PtCu₁₅ (space group P6̄m2) by r2SCAN -> cell volume per atom 11.8 Å³/atom
ilmenite-type zinc tin trioxide by PET-OMat-S (machine-learned potential) -> cell volume per atom 11.9 Å³/atom